AM05 predicts that an orthorhombic ordered Hf₀.₅Zr₀.₅O₂(1 0 0) slab (Cmmm, #65) (film thickness 10.2 Å) (remark: doubtful: it includes the strain energy of another functional's geometry) has a surface energy of 1.2 J/m2.
MACE-MPA-0+D3(BJ) (machine-learned potential) gives Zn3CdSe4 (I-42m) a formation energy of -0.5 eV/atom.
SCAN predicts that monoclinic W₂MoS₃Se₃ (Cm, #8) (remark: doubtful: it includes the strain energy of another functional's geometry) has a formation energy of -0.7 eV/atom.
PBEsol predicts that Mn_Zn in tetragonal ordered ZnS₀.₅Se₀.₅ (P4̄m2, #115) (12.5% Mn-doped) has a net spin moment of the cell of 5 μB and a largest spin moment on one atom of 4.058 μB.
PBE gives an orthorhombic WGeSi(0 0 1) slab (Cmcm, #63) (film thickness 11.6 Å) a surface energy of 1.9 J/m2.
HSE06 predicts that monoclinic SbAs₃Ta₄O₁₆ (P2, #3) (remark: doubtful: it includes the strain energy of another functional's geometry) has an energy of mixing from AsTaO4 and SbTaO4 in the Pnna structure of -0.958 meV/atom.
PBE predicts that a rhombohedral AgCu₃O₂(0001) slab (R3̄m, #166) (film thickness 6.1 Å) has an ionization potential of 5.4 eV.
In experiments on undoped ZnO (P63mc), the band gap is 3.3 eV (298 K). AM05 gives F_O in rocksalt ZnO (on 1 of 16 sublattice sites) a computed widest gap near the Fermi level of 0.464 eV and a computed gap between filled and empty levels of 0.000 eV.
PBE gives the (11-20) surface of Al5PAs4 (R3m) (4.0 Å film) an electron affinity of 3.7 eV.
revTPSS gives trigonal CoNiCu (P3m1, #156) a density of states within about 0.4 eV of the Fermi level of 1.005 states/eV per atom, a spin polarisation near the Fermi level of -65.04 % and a largest spin moment on one atom of 1.659 μB.
PET-OMAD-S (machine-learned potential) predicts that rhombohedral Pd₃PtAs₈ (R3̄, #148) has a bulk modulus of 124 GPa.
SevenNet-l3i5 (machine-learned potential) gives orthorhombic ordered Ga₀.₈Al₀.₂P (Imm2, #44) a bulk modulus of 76 GPa.
LDA gives an orthorhombic AuCuSb(0 1 0) slab (Pmm2, #25) (film thickness 14.7 Å) a density of states within about 0.2 eV of the Fermi level of 0.355 states/eV per atom.
PBE gives an orthorhombic Sr₂Pt₂Cd(1 0 0) slab (Immm, #71) (film thickness 4.5 Å) a surface energy of 0.6 J/m2.
PBE predicts that a free-standing 2D crystal of 1T-TaS₂ (4L) has a density of states within about 0.2 eV of the Fermi level of 0.479 states/eV per atom.
PBE gives rhombohedral Ta₃Co₂WMo₃ (R3, #146) a volume of 16 Å³/atom.
PBEsol predicts that a tetragonal AuO₂(0 0 1) slab (I4₁/amd, #141) (film thickness 9.5 Å) has a surface energy of 1.5 J/m2.
PET-OMAD-S+D3(BJ) (machine-learned potential) predicts that P substituting for Te in Hg4Te3S (P-43m) (1 in 12) has a substitution energy of 0.7 eV.
LDA predicts that a hexagonal GeO₂(0001) slab (film thickness 7.7 Å) has an ionization potential of 8.4 eV.
PBE gives tetragonal CoIr₃C (P4/mmm, #123) a formation energy of 0.5 eV/atom.
PBE gives a slab model of the (110) surface of LiZnN (~10 Å thick, outermost Li replaced by In) an ionization potential of 4.1 eV.
SCAN predicts that a slab model of the (111) surface of Ag₂O (~8 Å thick, outermost O replaced by Se) has an electron affinity of 4.2 eV.
PBEsol+D3 gives tetragonal ordered K₀.₅Na₀.₅H (P4/mmm, #123) a volume of 18 Å³/atom.
PET-MAD-S 1.6 (machine-learned potential) predicts that Ru2Rh (C2/c) has a volume of 14 Å³/atom.